formula; case; theory; remark; result
AlN(10-10), with one NH2 on each top Al and one H on each top N; reaction N-H* + ZnEt2 → N-ZnEt* + C2H6 (first ligand exchange), 0.93 nm² cell; transition-state theory on rev-vdW-DF2//r²SCAN+rVV10; r2SCAN+rVV10 missed its lab check on barriers; "log10 of the rate constant of crossing the barrier in s⁻¹ (from the adsorbed state, 100 °C) 4.2; log10 of the rate constant of crossing the barrier in s⁻¹ (from the adsorbed state, 200 °C) 5.9; log10 of the rate constant of crossing the barrier in s⁻¹ (from the adsorbed state, 300 °C) 7.0; log10 of the rate constant of crossing the barrier in s⁻¹ (from the adsorbed state, 400 °C) 7.8"
otherwise hydrogen-terminated Si(001) 2x1 surface; reaction SiH3Cl(g) → SiH3* + Cl* (dissociative adsorption) at the two atoms of one dimer (bare Ge and bare Ge), 2.36 nm² slab cell; transition-state theory on HSE06-D3(BJ)//r²SCAN+rVV10; r2SCAN+rVV10 missed its lab check on barriers; "log10 of the rate constant of crossing the barrier in s⁻¹ (from the adsorbed state, 800 °C) 10.1; log10 of the rate constant of crossing the barrier in s⁻¹ (from the adsorbed state, 1000 °C) 10.3"